Computed values

When molybdenum replacing iron (site 2 of 2) in hexagonal Laves phase TiFe2 (12.5% Mo) is calculated with LDA (remark: doubtful: the average over energy may be far from the value at the Fermi level itself, and can even change the other way), the density of states N(E) averaged over approximately E_F ± 0.4 eV is 1.382 states/eV per atom.
We ran PBE on zinc-blende AlP (F-43m) and found that its theoretical lowest direct band-gap energy E_dir is 3.393 eV. In the lab, it shows a smallest direct gap of 3.62 eV.
We ran PBEsol on HgZn2SeTe2 (Imm2, no. 44) and found that its unit-cell parameter a is 4.286 Å, its lattice constant b is 4.314 Å, its c-axis lattice parameter is 18.27 Å, its crystallographic density D_x is 6.542 g/cm3, its average distance from each atom to its closest neighbor is 2.588 Å and its closest atom–atom distance is 2.494 Å.
When the (001) surface of NiAl2 (Immm) (4.0 Å film) is calculated with LDA, the surface formation energy is 1.81 J/m².
When a sheet of 2H-WSSe (P63mc) (1 layer) is calculated with LDA (remark: doubtful), the conduction band minimum below the vacuum level is 3.65 eV.
We ran PBE on a (001) film of Sc2AlN3 (about 13 Å thick, with Y for the outermost Sc) and found that its ionization potential (IP) is 1.90 eV.
When Cd2Zn2Te3Se (R3m, no. 160) is calculated with MACE-MPA-0+D3(BJ) (machine-learned potential), the bulk modulus K is 45 GPa.
We ran LDA on the (001) surface of Rb2CaH4 (I4/mmm) (14.6 Å film) and found that its conduction band minimum below the vacuum level is 1.52 eV.
We ran rSCAN on MgSiO3 (C2/m, no. 12) (remark: doubtful: it includes the strain energy of another functional's geometry) and found that its E_f is -2.87 eV per atom. In experiments on MgSiO3 (enstatite, Pbca), the formation enthalpy is -1550 kJ/mol, or -3.2129 eV/atom (298 K).
We ran PBE on arsenic replacing silicon in B27 TiSi (1 in 16) and found that its substitution energy is 0.35 eV.
When a nanosheet of V2O2ClBr (Pmm2, no. 25) (2 layers) is calculated with PBE+D3(BJ) (remark: doubtful), the work function φ is 4.91 eV.
We ran PBEsol on SnC3Si8 (C222) and found that its V/N is 15.4 Å^3/atom.